First-principles data

scandium lead niobium oxide ScPb2NbO6 [Amm2], +2% biaxial strain parallel to (001) by DFT-PBEsol => out-of-plane strain ε⊥ for the (001) orientation -1.508 %